First-principles data

According to dielectric-dependent PBE0, the interface between a-Nb0.8Ge0.2O2.4 and 4H-SiC (remark: a learned potential made the glass) has a calculated energy gap of the insulator of 5.626 eV.

At the dielectric-dependent PBE0 level, amorphous Ba0.6Ga0.4O1.2 on 4H-SiC (remark: a learned potential made the glass) shows a calculated energy gap of the insulator of 4.876 eV.

At the dielectric-dependent PBE0 level, the interface between a-Dy0.7Ta0.3O1.31N0.33 and 4H-SiC (remark: a learned potential made the glass; 4f levels left out) shows a calculated energy gap of the insulator of 4.636 eV.

At the dielectric-dependent PBE0 level, the interface between a-B0.9Hf0.1O1.55 and Si (remark: a learned potential made the glass; this method failed its lab check) shows a calculated energy gap of the insulator of 9.469 eV.

According to dielectric-dependent PBE0, the interface between a-B0.8Ge0.2O1.6 and Si (remark: a learned potential made the glass; this method failed its lab check) has a calculated energy gap of the insulator of 9.445 eV.

According to dielectric-dependent PBE0, the interface between a-Ba0.8Ti0.2O1.2 and 4H-SiC (remark: a learned potential made the glass) has a calculated energy gap of the insulator of 4.646 eV.

At the dielectric-dependent PBE0 level, the interface between a-Al0.6Si0.4O1.7 and Ge (remark: a learned potential made the glass; this method failed its lab check) shows a calculated energy gap of the insulator of 8.140 eV.

According to dielectric-dependent PBE0, the interface between a-Hf0.8La0.2O1.9 and GaN (remark: a learned potential made the glass) has a calculated energy gap of the insulator of 6.217 eV.

According to dielectric-dependent PBE0, the interface between a-Al0.5Pr0.5O1.29N0.14 and 4H-SiC (remark: a learned potential made the glass; 4f levels left out) has a calculated energy gap of the insulator of 5.129 eV.

At the dielectric-dependent PBE0 level, amorphous Ba0.9Sc0.1O1.05 on 4H-SiC (remark: a learned potential made the glass) shows a calculated energy gap of the insulator of 3.754 eV.

At the dielectric-dependent PBE0 level, the interface between a-Be0.9Ca0.1O and 4H-SiC (remark: a learned potential made the glass) shows a calculated energy gap of the insulator of 7.730 eV.

According to dielectric-dependent PBE0, the interface between a-Be2Y2O5 and GaN (remark: a learned potential made the glass) has a calculated energy gap of the insulator of 6.579 eV.

According to dielectric-dependent PBE0, the interface between a-TaO2.14N0.24 and GaN (remark: a learned potential made the glass) has a calculated energy gap of the insulator of 4.782 eV.

At the dielectric-dependent PBE0 level, amorphous Lu0.9Al0.1O1.5 on GaP (remark: a learned potential made the glass; this method failed its lab check) shows a calculated energy gap of the insulator of 5.723 eV.

At the dielectric-dependent PBE0 level, amorphous Si0.8Al0.2O0.76N0.76 on GaN (remark: a learned potential made the glass) shows a calculated energy gap of the insulator of 6.115 eV.

According to dielectric-dependent PBE0, the interface between a-Si0.6Al0.4O1.8 and 1L MoSe2 (remark: a learned potential made the glass; this method failed its lab check) has a calculated energy gap of the insulator of 8.708 eV.